## Ag diffusion along the (10-11)[1-210] symmetric tilt grain boundary in hcp Ru
RPBE results
remark: the same calculation in r2SCAN missed its lab check
energy of Ag in the substitutional position above its ground-state configuration there: 0.00 eV
relative stability of the Ag_Ru–V_Ru pair (energy above the most stable Ag state there): 1.38 eV